First-principles data

gaseous IrBr(CO)⁺, doublet, cation of: bromo(carbonyl)iridium; ωB97X-D3(BJ); zero-point energy: 0.256 eV
bare ruthenium (0001) substrate, band of the C-C stretch of CH3 bonded to C (mixed with the rock of CH3 bonded to C; skeletal bend at S bonded to C and three Ru; one mode per cell) at the reacting site after the step EtSH → SEt* + H* (EtSH dissociates at a bond to H), 1.0 nm² cell; r2SCAN+rVV10 (remark: the product may have lower forms); mean length of the stretching bonds: 1.512 Å; Cartesian force constant between the bond's two atoms (along the bond): 19.0 eV/Å²; share of the named motion in the band: 43 %
gas-phase bond fission of BHBr₂ yielding BBr₂ + H; CCSD(T)//ωB97X-D3(BJ) (remark: not checked against measurements); bond dissociation energy at 0 K: 4.39 eV
Ru_Ir substitutional defect in amorphous Ir₄₅Ta₅₅, mean over sites; RPBE on r2SCAN geometries (remark: not checked against measurements; a learned potential made the glass; only 2 sites gave a value); substitution energy (against bulk Ru and bulk Ir): 0.49 eV
surface reaction SiH_ad → H_ad + Si_ad on Mo(110) in the presence of 10.7 preadsorbed F per nm², 1.12 nm² cell; harmonic transition-state theory on r2SCAN+rVV10//rev-vdW-DF2 (remark: the same calculation in rev-vdW-DF2 missed its lab check on clean surfaces' barriers; the layer rearranges into a higher form than its reference, and a lower one may exist; the layer has a lower arrangement that the search missed; the saddle is mainly another motion than the bond's breaking); log10 of the forward rate constant in s⁻¹ (200 °C): 10.4; log10 of the forward rate constant in s⁻¹ (300 °C): 10.8; log10 of the forward rate constant in s⁻¹ (400 °C): 11.2; log10 of the backward rate constant in s⁻¹ (300 °C, per site at unit coverages): 9.9
interstitial N at the Σ7 (321)[-111] symmetric tilt grain boundary in CsCl-type NiAl, 1.09 solute atoms per nm²; PBEsol + Landauer transport (remark: the same calculation in r2SCAN missed its lab check on pure metals' clean boundaries; may not be converged); specific resistance added to the clean boundary's: 0.14 fΩ m²; specific resistance: 0.850 fΩ m²; mean electron reflection probability: 47.1 %; Landauer conductance per area: 0.5542 ×10¹⁵ S/m²
amorphous InGaZnO4, O atom (bonded to 1 In, 1 Ga and 2 Zn; 2.98 Å from the defect) at interstitial H (charge -1; as H on metal; nearest metals Zn at 1.6 Å, In at 1.9 Å, Zn at 2.6 Å, Ga at 3.0 Å and In at 3.3 Å); r2SCAN (remark: not checked against measurements; a learned potential made the glass; usually not the lowest form at this charge; without the cell's charged background, about 0.2 eV higher per unit of positive charge; with the core hole its sign may differ); initial-state O 1s binding-energy shift (relative to its element's mean in the defect-free film): 0.04 eV; initial-state O 1s binding-energy shift (relative to the same atom without the defect): 0.26 eV
gaseous MoCl5(NHMe), name: pentachloro(methylamido)molybdenum; ωB97X-D3(BJ); zero-point energy: 1.685 eV
reaction Ta((CH3)3CN)(N(CH3)2)3(g) + 2 SiCl4(g) + 1/2 H2(g) → TaSi2(s) + CH3C(CH2)CH3(g) + 2 CH3NCH2(g) + 2 HCN(g) + 8 HCl(g); rev-vdW-DF2 (remark: this method missed its lab check, putting depositions too far uphill); electronic reaction energy: 12.69 eV; reaction free energy with each gas at 1 bar (200 °C): 4.84 eV; reaction free energy with each gas at 1 bar (300 °C): 3.43 eV; reaction free energy with each gas at 1 bar (400 °C): 2.01 eV
amorphous multicomponent oxide with In, Ga and Zn cations in a mole ratio of 4:1:1, O atom (bonded to 2 In and 1 Ga; 2.72 Å from the defect) at interstitial H (charge -1; as a hydroxyl; nearest metals In at 2.4 Å, In at 2.4 Å, In at 2.5 Å, In at 2.9 Å and Ga at 3.0 Å); r2SCAN (remark: such values missed their lab check; a learned potential made the glass; metals trap two of the electrons, and in HSE06 such forms are almost never as stable as charge +1; includes a lasting rearrangement of the glass); quadrupole coupling C_Q of ¹⁷O: 5.28 MHz; field-gradient asymmetry η: 0.29
a shorted capacitor of polar (Pca21) Hf0.5Zr0.5O2 (001) between SrO-ended SrVO3(001) electrodes, 8 cation planes thick, ordered alloy, cubic perovskite SrVO3 strained to fit the film, abrupt single-domain model, polarization counted from cubic fluorite; r2SCAN+rVV10 (remark: not checked against measurements); mean out-of-plane polar cation-anion offset in the bulk: 0.29 Å
Pb-doped polar orthorhombic ZrO₂ (Pca2₁) with Pb on 6.25% of cation sites and charge-compensating vacancies on 3.12% of O sites, stress-free, one quasi-random Zr30Pb2O62 cell, single domain, axis 1 the long one and 3 along the polarization as counted from fluorite; PBEsol (remark: not checked against measurements); elastic constant C44: 76 GPa; elastic constant C55: 74 GPa; elastic constant C66: 97 GPa